First-principles data

- the reaction Ir(C2H4)F5* → IrF5* + C2H4* on Al/Ir-terminated IrAl(110): harmonic transition-state theory on optB88-vdW//rev-vdW-DF2 (remark: the same calculation in rev-vdW-DF2 missed its lab check on barriers; only an estimate, as no saddle converged) log10(kf/s⁻¹) at 200 °C 11.7, log10(kf/s⁻¹) at 300 °C 12.2, log10(kf/s⁻¹) at 400 °C 12.6, lg(k_rev/s⁻¹) at 300 °C, site-normalised, unit coverages 2.5
- MoO2(NH2)Br*-to-MoO2(HBr)(NH)* conversion on Mo/N-terminated beta-Mo2N(001): harmonic transition-state theory on RPBE//rev-vdW-DF2 (remark: the program warned about an electronic state; only an estimate, as no saddle converged) log10(kf/s⁻¹) at 200 °C -13.1, log10(kf/s⁻¹) at 300 °C -8.2, log10(kf/s⁻¹) at 400 °C -4.8, log10 of the reverse rate constant in s⁻¹ at 300 °C 10.4
- AlCl3F* → AlCl3* + F* on the Al-terminated Al3Ti(110) surface: harmonic transition-state theory on rev-vdW-DF2 (remark: this method missed its lab check on barriers) log10(kf/s⁻¹) at 200 °C 10.3, log10(kf/s⁻¹) at 300 °C 10.8, log10(kf/s⁻¹) at 400 °C 11.1, lg(k_rev/s⁻¹) at 300 °C, site-normalised, unit coverages 9.9
- SiH2Br* → SiH2* + Br* on the Si-terminated TaSi2(10-12) surface: harmonic transition-state theory on optB88-vdW//rev-vdW-DF2 (remark: the same calculation in rev-vdW-DF2 missed its lab check on barriers) log10(kf/s⁻¹) at 200 °C 11.3, log10(kf/s⁻¹) at 300 °C 11.6, log10(kf/s⁻¹) at 400 °C 11.8, lg(k_rev/s⁻¹) at 300 °C, site-normalised, unit coverages 7.1
- CH2OH* dissociation to CH2* + OH* over the Ru/Si-terminated CsCl-type RuSi(110) slab: harmonic transition-state theory on r²SCAN+rVV10//rev-vdW-DF2 (remark: the same calculation in rev-vdW-DF2 missed its lab check on barriers) log10(kf/s⁻¹) at 200 °C 8.6, log10(kf/s⁻¹) at 300 °C 9.4, log10(kf/s⁻¹) at 400 °C 9.9, lg(k_rev/s⁻¹) at 300 °C, site-normalised, unit coverages 3.5
- NH3* + F* -> NH2* + HF* on Mo (110): harmonic transition-state theory on RPBE//rev-vdW-DF2 log10 of the forward rate coefficient in s⁻¹ per surface site at 200 °C, for unit coverages of the reactants 2.6, log10 of the forward rate coefficient in s⁻¹ per surface site at 300 °C, for unit coverages of the reactants 4.3, log10 of the forward rate coefficient in s⁻¹ per surface site at 400 °C, for unit coverages of the reactants 5.5, lg(k_rev/s⁻¹) at 300 °C, site-normalised, unit coverages 10.3
- surface reaction CH3CCHC_ads → CH2CCHC_ads + H_ads on single-crystal Rh(111): harmonic transition-state theory on rev-vdW-DF2 (remark: this method missed its lab check on barriers) log10(kf/s⁻¹) at 200 °C 9.1, log10(kf/s⁻¹) at 300 °C 9.7, log10(kf/s⁻¹) at 400 °C 10.1, lg(k_rev/s⁻¹) at 300 °C, site-normalised, unit coverages 7.5
- reaction Al(CH3CH(CH2)CH3)2* + ScCp2Cl* → Al(CH3CH(CH2)CH3)2Cl* + ScCp2* on Al/Sc-terminated Al3Sc(111): harmonic transition-state theory on r²SCAN+rVV10//rev-vdW-DF2 (remark: the same calculation in rev-vdW-DF2 missed its lab check on barriers) log10 of the forward rate coefficient in s⁻¹ per surface site at 200 °C, for unit coverages of the reactants 7.0, log10 of the forward rate coefficient in s⁻¹ per surface site at 300 °C, for unit coverages of the reactants 8.0, log10 of the forward rate coefficient in s⁻¹ per surface site at 400 °C, for unit coverages of the reactants 8.7, lg(k_rev/s⁻¹) at 300 °C, site-normalised, unit coverages 9.2
- the reaction Ni(Me-amd)* → Ni* + Me-amd* on Ni/Si-terminated NiSi(111), Me-amd: N,N'-dimethylacetamidinate: harmonic transition-state theory on RPBE//rev-vdW-DF2 log10(kf/s⁻¹) at 200 °C 4.7, log10(kf/s⁻¹) at 300 °C 6.0, log10(kf/s⁻¹) at 400 °C 6.9, lg(k_rev/s⁻¹) at 300 °C, site-normalised, unit coverages 8.1
- reaction NiCp(NO)* → Ni(NO)* + (Cp)* on Al/Ni-terminated NiAl(110): harmonic transition-state theory on RPBE//rev-vdW-DF2 log10(kf/s⁻¹) at 200 °C -7.5, log10(kf/s⁻¹) at 300 °C -4.0, log10(kf/s⁻¹) at 400 °C -1.5, lg(k_rev/s⁻¹) at 300 °C, site-normalised, unit coverages 3.2, reactive sticking coefficient at 300 °C (log10) -16.9
- elementary step CH3NH2* + * → CH3* + NH2* on tetragonal WSi2(112) with Si termination: harmonic transition-state theory on RPBE//rev-vdW-DF2 log10(kf/s⁻¹) at 200 °C -3.7, log10(kf/s⁻¹) at 300 °C -0.8, log10(kf/s⁻¹) at 400 °C 1.2, lg(k_rev/s⁻¹) at 300 °C, site-normalised, unit coverages -14.5, reactive sticking coefficient at 300 °C (log10) -11.7
- elementary step Pt(CH2CHCH2)2* → Pt(CH2CHCH2)* + CH2CHCH2* on Si-terminated PtSi(011) (b < a < c setting): harmonic transition-state theory on rev-vdW-DF2 (remark: this method missed its lab check on barriers) log10(kf/s⁻¹) at 200 °C 7.4, log10(kf/s⁻¹) at 300 °C 8.4, log10(kf/s⁻¹) at 400 °C 9.1, lg(k_rev/s⁻¹) at 300 °C, site-normalised, unit coverages 7.2, reactive sticking coefficient at 300 °C (log10) 0.0
- CH2C(C)CH* + O* -> CH2C(C)C* + OH* on Ru (0001): harmonic transition-state theory on optB88-vdW//rev-vdW-DF2 (remark: the same calculation in rev-vdW-DF2 missed its lab check on barriers) log10 of the forward rate coefficient in s⁻¹ per surface site at 200 °C, for unit coverages of the reactants -6.0, log10 of the forward rate coefficient in s⁻¹ per surface site at 300 °C, for unit coverages of the reactants -2.6, log10 of the forward rate coefficient in s⁻¹ per surface site at 400 °C, for unit coverages of the reactants -0.2, lg(k_rev/s⁻¹) at 300 °C, site-normalised, unit coverages 5.5
- the reaction C2H4* → 2 CH2* on Ni(111): harmonic transition-state theory on RPBE//rev-vdW-DF2 log10(kf/s⁻¹) at 200 °C 2.1, log10(kf/s⁻¹) at 300 °C 4.0, log10(kf/s⁻¹) at 400 °C 5.3, lg(k_rev/s⁻¹) at 300 °C, site-normalised, unit coverages 7.7, reactive sticking coefficient at 300 °C (log10) -10.5
- elementary step Al(CH3CH(CH2)CH3)2* + TiCl4* → Al(CH3CH(CH2)CH3)2Cl* + TiCl3* on γ-TiAl(110) with Al termination: harmonic transition-state theory on r²SCAN+rVV10//rev-vdW-DF2 (remark: the same calculation in rev-vdW-DF2 missed its lab check on barriers; the energy of spin polarization is rev-vdW-DF2's; the program warned about an electronic state; a lower minimum lies just before the saddle; the slab's lower magnetic state isn't used) log10 of the forward rate coefficient in s⁻¹ per surface site at 200 °C, for unit coverages of the reactants 7.3, log10 of the forward rate coefficient in s⁻¹ per surface site at 300 °C, for unit coverages of the reactants 8.3, log10 of the forward rate coefficient in s⁻¹ per surface site at 400 °C, for unit coverages of the reactants 8.9
- RuCl(CO)* → Ru(CO)* + Cl* on the Al-terminated RuAl(100) surface: harmonic transition-state theory on RPBE//rev-vdW-DF2 log10(kf/s⁻¹) at 200 °C 10.0, log10(kf/s⁻¹) at 300 °C 10.5, log10(kf/s⁻¹) at 400 °C 10.9, lg(k_rev/s⁻¹) at 300 °C, site-normalised, unit coverages 7.3
- dissociation step *CCHCHCC(C)O → *CHCHCC(C)O + *C on the (211) facet of Ir: harmonic transition-state theory on optB88-vdW//rev-vdW-DF2 (remark: the same calculation in rev-vdW-DF2 missed its lab check on barriers) log10(kf/s⁻¹) at 200 °C 0.9, log10(kf/s⁻¹) at 300 °C 3.1, log10(kf/s⁻¹) at 400 °C 4.6, lg(k_rev/s⁻¹) at 300 °C, site-normalised, unit coverages 2.6
- the reaction Cu(hfac)(vtms)* → Cu(CF3C(O)CC(CF3)O)(vtms)* + H* on Al-terminated θ-CuAl2(001) precovered with 15.9 Al per nm², 1.83 nm² cell, hfac: hexafluoroacetylacetonate, vtms: vinyltrimethylsilane, SiC5H12: harmonic transition-state theory on r²SCAN+rVV10//rev-vdW-DF2 (remark: the same calculation in rev-vdW-DF2 missed its lab check on clean surfaces' barriers; the surface itself rearranges; a bond is so stretched that an adsorbate may be little more than its pieces; an adsorbed state may be short-lived; it may split as it lands; the barrier may be far too high, as the path may not begin at the reactant's lowest pose; may be too fast, as any rise to the separated fragments isn't counted) log10(kf/s⁻¹) at 200 °C -13.4, log10(kf/s⁻¹) at 300 °C -8.6, log10(kf/s⁻¹) at 400 °C -5.2
- the reaction Si3H8* → SiH3SiHSiH3* + H* on Si-terminated C49-TiSi2(021) (axes a < c < b): harmonic transition-state theory on RPBE//rev-vdW-DF2 (remark: an adsorbate has partly split; further bonds break past the saddle; the reactant is unbound in this method, so this means little) log10(kf/s⁻¹) at 200 °C 12.0, log10(kf/s⁻¹) at 300 °C 12.1, log10(kf/s⁻¹) at 400 °C 12.1
- surface reaction SiHF3* → SiHF2* + F* on the Ni-terminated δ-Ni2Si(100) surface (axes b < a < c): harmonic transition-state theory on RPBE//rev-vdW-DF2 (remark: it probably has a faster way to split) log10(kf/s⁻¹) at 200 °C 4.0, log10(kf/s⁻¹) at 300 °C 5.5, log10(kf/s⁻¹) at 400 °C 6.6, lg(k_rev/s⁻¹) at 300 °C, site-normalised, unit coverages 6.7, reactive sticking coefficient at 300 °C (log10) -7.3
- dissociation of TiI2* into TiI* and I* on the Si-terminated TiSi(210) surface (lattice parameters b < c < a): harmonic transition-state theory on rev-vdW-DF2 (remark: this method missed its lab check on barriers) log10(kf/s⁻¹) at 200 °C 0.2, log10(kf/s⁻¹) at 300 °C 2.4, log10(kf/s⁻¹) at 400 °C 4.0, lg(k_rev/s⁻¹) at 300 °C, site-normalised, unit coverages 10.6
- the reaction CoCp(CO)2* → Co(cyclo[CCHCHCHCH])(CO)2* + H* on Co(0001): harmonic transition-state theory on RPBE//rev-vdW-DF2 (remark: a lower path, on which other bonds change too, may exist) log10(kf/s⁻¹) at 200 °C 3.1, log10(kf/s⁻¹) at 300 °C 4.9, log10(kf/s⁻¹) at 400 °C 6.1, lg(k_rev/s⁻¹) at 300 °C, site-normalised, unit coverages 7.4, reactive sticking coefficient at 300 °C (log10) -10.1
- the reaction Hf(N(CH3)2)* + H* → Hf* + HN(CH3)2* on Si-terminated HfSi(210) (axes b < c < a): harmonic transition-state theory on optB88-vdW//rev-vdW-DF2 (remark: the same calculation in rev-vdW-DF2 missed its lab check on barriers; a lower minimum lies just before the saddle; only an estimate, as no saddle converged) log10 of the forward rate coefficient in s⁻¹ per surface site at 200 °C, for unit coverages of the reactants -2.6, log10 of the forward rate coefficient in s⁻¹ per surface site at 300 °C, for unit coverages of the reactants 0.2, log10 of the forward rate coefficient in s⁻¹ per surface site at 400 °C, for unit coverages of the reactants 2.1
- Ta(CH3)4Cl* → Ta(CH3)3Cl* + CH3* on Al-terminated Al3Ta(110): harmonic transition-state theory on rev-vdW-DF2 (remark: this method missed its lab check on barriers; the barrier may be too low, as DFT didn't follow the whole path) log10(kf/s⁻¹) at 200 °C 12.4, log10(kf/s⁻¹) at 300 °C 12.5, log10(kf/s⁻¹) at 400 °C 12.6, lg(k_rev/s⁻¹) at 300 °C, site-normalised, unit coverages 2.4
- the reaction SiN(CH3)2* + H* → HN(CH3)2* + Si* on Si-terminated CoSi2(111): harmonic transition-state theory on r²SCAN+rVV10//rev-vdW-DF2 (remark: the same calculation in rev-vdW-DF2 missed its lab check on barriers) log10 of the forward rate coefficient in s⁻¹ per surface site at 200 °C, for unit coverages of the reactants -0.4, log10 of the forward rate coefficient in s⁻¹ per surface site at 300 °C, for unit coverages of the reactants 2.1, log10 of the forward rate coefficient in s⁻¹ per surface site at 400 °C, for unit coverages of the reactants 3.8, lg(k_rev/s⁻¹) at 300 °C, site-normalised, unit coverages 6.2
- CoH(PF3)4* + H* → Co(PF3)4* + H2* on CoSi(100) (Co/Si termination): harmonic transition-state theory on rev-vdW-DF2 (remark: this method missed its lab check on barriers) log10 of the forward rate coefficient in s⁻¹ per surface site at 200 °C, for unit coverages of the reactants 9.9, log10 of the forward rate coefficient in s⁻¹ per surface site at 300 °C, for unit coverages of the reactants 10.6, log10 of the forward rate coefficient in s⁻¹ per surface site at 400 °C, for unit coverages of the reactants 11.0, lg(k_rev/s⁻¹) at 300 °C, site-normalised, unit coverages 8.5
- IrCl3(a) + SiH3(a) → IrCl2(a) + SiH3Cl(a) step at the silicon-terminated (011) plane of IrSi (indexed with b < a < c): harmonic transition-state theory on r²SCAN+rVV10//rev-vdW-DF2 (remark: the same calculation in rev-vdW-DF2 missed its lab check on barriers; a bond is so stretched that an adsorbate may be little more than its pieces; the path may rise further; the path may not begin at the reactant's pose; only an estimate, as no saddle converged) log10 of the forward rate coefficient in s⁻¹ per surface site at 200 °C, for unit coverages of the reactants 4.8, log10 of the forward rate coefficient in s⁻¹ per surface site at 300 °C, for unit coverages of the reactants 6.7, log10 of the forward rate coefficient in s⁻¹ per surface site at 400 °C, for unit coverages of the reactants 8.0
- decomposition of surface-bound Si2H6 to 2 surface-bound SiH3 fragments on the Cu(111) facet: harmonic transition-state theory on RPBE//rev-vdW-DF2 (remark: an adsorbate has partly split; it probably has a faster way to split) log10(kf/s⁻¹) at 200 °C 12.4, log10(kf/s⁻¹) at 300 °C 12.5, log10(kf/s⁻¹) at 400 °C 12.6
- MoOBr3* → MoOBr2* + Br* on the Si-terminated Mo3Si(110) surface: harmonic transition-state theory on r²SCAN+rVV10//rev-vdW-DF2 (remark: the same calculation in rev-vdW-DF2 missed its lab check on barriers; no saddle, as the path falls straight to the products) log10(kf/s⁻¹) at 200 °C 12.4, log10(kf/s⁻¹) at 300 °C 12.5, log10(kf/s⁻¹) at 400 °C 12.6, lg(k_rev/s⁻¹) at 300 °C, site-normalised, unit coverages 10.0
- SiH3SiH2* → SiH3* + SiH2* on Si-terminated NiSi2(111): harmonic transition-state theory on RPBE//rev-vdW-DF2 log10(kf/s⁻¹) at 200 °C 3.5, log10(kf/s⁻¹) at 300 °C 4.9, log10(kf/s⁻¹) at 400 °C 6.0, lg(k_rev/s⁻¹) at 300 °C, site-normalised, unit coverages 4.4
- the reaction Rh(C2H4)* → Rh* + C2H4* on Al/Rh-terminated RhAl(110): harmonic transition-state theory on optB88-vdW//rev-vdW-DF2 (remark: the same calculation in rev-vdW-DF2 missed its lab check on barriers) log10(kf/s⁻¹) at 200 °C 5.1, log10(kf/s⁻¹) at 300 °C 6.3, log10(kf/s⁻¹) at 400 °C 7.1, lg(k_rev/s⁻¹) at 300 °C, site-normalised, unit coverages 9.5
- bond-breaking step that turns adsorbed COOH into adsorbed CO2 plus hydrogen adatom on N/Ti-terminated TiN(100): harmonic transition-state theory on RPBE//rev-vdW-DF2 log10(kf/s⁻¹) at 200 °C -0.1, log10(kf/s⁻¹) at 300 °C 2.0, log10(kf/s⁻¹) at 400 °C 3.4, lg(k_rev/s⁻¹) at 300 °C, site-normalised, unit coverages 3.6